amorphous As2Se3, reaction As-Se + H2 → As-H + H-Se of one molecule with one As-Se bond, at one 2.44 Å bond picked for a low transition state, with the attacked As bonded to 3 Se, and the leaving Se to 2 As at an angle of 84° to the bond
functional: r²SCAN+rVV10
remark: a learned potential made the glass; other bonds change too
change in zero-point energy from the isolated gas molecule and empty glass to the transition state: 0.08 eV

Ga2O3 in the amorphous phase, O atom (bonded to 3 Ga; 3.16 Å from the defect) at interstitial H (charge -1; as H on metal; nearest metals Ga at 1.7 Å, Ga at 1.9 Å, Ga at 2.8 Å, Ga at 3.2 Å and Ga at 3.3 Å)
functional: r²SCAN
remark: not checked against measurements; a learned potential made the glass; usually not the lowest form at this charge; without the cell's charged background, about 0.2 eV higher per unit of positive charge; with the core hole its sign may differ
O 1s BE shift (initial state only) vs. mean O BE of the defect-free film: 0.02 eV
O 1s binding energy shift without final-state effects, relative to the same atom in the absence of the defect: -0.04 eV

ordered Sc0.125Al0.875N [Cm], interstitial arsenic atom, ordered phase of the alloy
functional: r²SCAN with HSE06 band edges
remark: a lower state may be missing; the guest may have taken a host atom's site; the host's gap may be too narrow; not converged with the cell's size
charge-state transition level (-3/-1) under the CBM: 0.34 eV

hydroxyl-terminated hexagonal La2O3(0001) with a surface OH density of 10.0 nm⁻², reaction OH* + aniline → NHPh* + H2O (surface group's replacement), A = 1.20 nm² per surface cell
functional: RPBE//r²SCAN+rVV10
remark: not checked against measurements; a higher saddle may lie on the way; a more strongly bound state lies off this path; the barrier may be largely the molecule's release from another site; the product isn't quite the equation's; the saddle covers only part of the step; the saddle may be that of another motion
E_a from the adsorbed state: 1.04 eV
E_a,overall incl. desorption (largest energy increase from any state to a later one): 1.20 eV

a bilayer of α-In2Se3-type In2S3 (fourfold side up) on α-In2Se3-type In2S3 (fourfold side down) in AbBcA BaCcB stacking, at -2% biaxial strain, sites lettered from the bottom, anions in capitals
functional: rev-vdW-DF2 with spin-orbit coupling
remark: not checked against measurements; a layer's own planes slip at some shifts, so it may keep its form only by symmetry
E_VBM(Γ) − E_vac (top side): -5.567 eV
fraction of the VBM probability density in layer 1 from the bottom: 54 %
fraction of the VBM probability density in layer 2 from the bottom: 46 %
E_C(Γ) − E_vac,top: -4.577 eV
proportion of the conduction-band-edge state localised in layer 1 from the bottom: 49 %
proportion of the conduction-band-edge state localised in layer 2 from the bottom: 51 %

threefold-coordinated Si atom bonded to two Si and one O, close to the Al2O3/Si(001) interface, 0.6 Å into the Si from interface 2, the lower (001) face of Si against Al2O3, total charge 0, reaction: Si• + HCl → Si-Cl + H
functional: LC-ωPBE
remark: one path at one site in one model; the released atom ends up bonded, not free; an end point may not be fully relaxed; not checked against measurements
ΔE_IS vs. DB⁰ + HCl(g): 1.01 eV
final-state energy relative to the isolated neutral dangling bond and gas-phase HCl: -0.37 eV

reactant adduct in the vapor-phase ligand-exchange step ReF6 + AlI3 → ReF5I + AlFI2, doublet state
functional: ωB97M-V//ωB97X-D3(BJ)
remark: not checked against measurements; strong spin-orbit coupling is left out
enthalpy change from the free reactants at 298 K: -36.3 kJ mol⁻¹

CH3CH(CH3)OH adsorbed on Ir(111) precovered with 2.5 Me-amd per nm², 1.61 nm² cell, Me-amd: N,N'-dimethylacetamidinate
functional: r²SCAN+rVV10//rev-vdW-DF2
remark: the same calculation in rev-vdW-DF2 missed its lab check on clean surfaces; the clean surface's cell may differ in width; it binds differently on the clean surface
ΔΔE_ads vs. clean surface (positive = weaker binding): 0.22 eV

amorphous In-Ga-Zn-O (In:Ga:Zn = 2:3:1), Zn atom (bonded to 3 O and 1 H; to 4 O without the defect; 1.69 Å from the defect) at interstitial H (charge -1; as H on metal; nearest metals Ga at 1.7 Å, Zn at 1.7 Å, Ga at 2.5 Å, In at 3.5 Å and In at 3.6 Å)
functional: r²SCAN
remark: such values missed their lab check; a learned potential made the glass; usually not the lowest form at this charge; includes a lasting rearrangement of the glass
C_Q(⁶⁷Zn): -16.7 MHz
quadrupolar asymmetry parameter η_Q: 0.67

gas-phase ligand exchange Ti(CH3)2Cp2 + AlH3 → TiH(CH3)2Cp + AlH2Cp
functional: PBE0-D3(BJ)//ωB97X-D3(BJ)
remark: not checked against measurements
TS enthalpy at 298 K relative to separated reactants (singlet pathway, step 1 of 2): 29.5 kJ mol⁻¹

amorphous In-Ga-Zn-O (In:Ga:Zn = 1:2:1), O atom (bonded to 1 In and 2 Ga; 3.61 Å from the defect) at interstitial H (charge +1; as a hydroxyl; nearest metals Ga at 2.4 Å, Ga at 2.8 Å, Ga at 2.8 Å, Zn at 2.8 Å and Ga at 2.9 Å)
functional: HSE06 on r²SCAN geometries
remark: such values missed their lab check; a learned potential made the glass; includes a lasting rearrangement of the glass
¹⁷O quadrupolar coupling constant C_Q: 6.02 MHz

α-Al2O3 [R-3c], Mo on Al's site, charge 0, spin 3/2, about C3 symmetry, nucleus: Al with 6 O at 1.82 to 1.99 Å, 3.27 Å from the atom with the most spin, mean of 3 alike
functional: PBEsol on HSE06 geometries
remark: the sign means little, as η is near 1
²⁷Al nuclear quadrupole coupling constant (NQCC): -2.82 MHz

B1 MgO, lithium-boron pair (Li(Mg)–B(Mg)), charge 0, Cs symmetry, atom: the defect's Li, with 6 O and 1 B as neighbours
functional: r²SCAN
Einstein frequency along the stiffest axis (all other atoms fixed): 459 cm⁻¹
Einstein wavenumber along the intermediate principal axis (all other atoms fixed): 429 cm⁻¹
lowest principal Einstein frequency of the atom with the rest of the lattice held fixed: 337 cm⁻¹

wurtzite AlN, oxygen-hafnium pair (O(N)–Hf(Al)), charge -1, spin 1/2, about Cs symmetry, nucleus: Al with 4 N at 1.86 to 1.90 Å, 3.32 Å from the atom with the most spin, mean of 2 alike
functional: r²SCAN on HSE06 geometries
remark: the sign means little, as η is near 1
²⁷Al nuclear quadrupole coupling constant (NQCC): -1.81 MHz

GaAs(110) slab, initially bare, with O surface coverage of 26.6 atoms per square nanometre, surface area of 1.35 nm² per cell
functional: HSE06//r²SCAN+rVV10
remark: a rebuilt layer, which a real surface needn't reach; r2SCAN+rVV10 missed its lab check on level shifts
vacuum level shift relative to the unmodified surface, referenced to the electrostatic potential deep in the slab: -0.03 eV

breaking of the Ge-Si bond in a cluster model of SiGe, Ge(SiH3)(OH)2-SiH3, on reaction with OH⁻ in the aqueous phase, no added explicit water, 1 mol L⁻¹ etchant, associative reaction path
functional: ωB97M-V/SMD//B3LYP-D4
remark: this method missed its lab check; with so few waters the barrier may be far off; ωB97M-V's barriers for Ge and SiGe are far above those from measured etch rates
gas-phase electronic contribution to the activation free energy at 25 °C: 39.2 kJ mol⁻¹
solvation contribution to the Gibbs free energy of activation (implicit solvent, 25 °C): 27.1 kJ mol⁻¹
contribution of the zero-point energy change to the free energy of activation at 25 °C: -16.2 kJ mol⁻¹
thermal enthalpy contribution to the Gibbs free energy of activation at 25 °C: -1.6 kJ mol⁻¹
−TΔS contribution to ΔG‡ at 25 °C: 3.4 kJ mol⁻¹